1. orthorhombic Be$_{2}$Ta$_{3}$Si (Cmcm), (113) face: DFT-r2SCAN work function 4.7 eV
2. monoclinic ordered Ba$_{0.5}$Sr$_{0.5}$O$_{2}$ (C2/m): r2SCAN+rVV10 crystallographic density D$_{x}$ 5.32 g/cc, formation energy with respect to competing phases 9 meV/atom, cohesive energy (E$_{coh}$) 4.73 eV per atom
3. monoclinic CuLaOI$_{2}$ (P2$_{1}$/m): DFT-r2SCAN compression modulus 18 GPa
4. hexagonal Bi$_{6}$NiY$_{5}$La$_{2}$SrS$_{2}$ (P6$_{3}$mc): r2SCAN+rVV10 (remark: with spin-orbit coupling) formation energy with respect to competing phases 54 meV/atom
5. rhombohedral Sc$_{3}$BiGe$_{12}$Se$_{18}$ (R-3), (11-20) face: r2SCAN+rVV10 ionisation energy 5.0 eV
6. tetragonal Al$_{2}$Pt$_{2}$Ca (I4/mmm), (101) face: DFT-r2SCAN work function 3.2 eV
7. orthorhombic Al$_{2}$Fe$_{3}$Mn (Cmmm): DFT-r2SCAN compression modulus 129 GPa
8. Zr10Al29 (C2/m), no spin: DFT-r2SCAN average volume per atom 18 Å3/atom
9. rhombohedral Mo$_{2}$Ta$_{5}$Pd$_{2}$N$_{6}$ (R3m), treated as non-magnetic: r2SCAN+rVV10 average volume per atom 12 Å3/atom
10. LiGaSe2 (Pna21): r2SCAN+rVV10 closest approach in energy of the next band to the lowest conduction band in the vicinity of the CBM 0.43 eV, effective electron mass m$_{n}$* in the direction of lowest mass 0.27 mₑ, electron effective mass in the heaviest direction 0.37 mₑ, abs(E$_{c}$↑ − E$_{c}$↓) 0.00 eV, CB to CB+1 separation ΔE at the CBM k-point 0.55 eV, closest approach in energy of the top valence band to the next lower band around the VBM 0.03 eV
11. monoclinic ReMo$_{7}$Mg$_{23}$CuN$_{32}$ (Cm): r2SCANh calculated E$_{gap}$ 2.6 eV
12. L12 Cu$_{3}$Pt, (110) face: DFT-r2SCAN surface energy γ 1.9 J m-2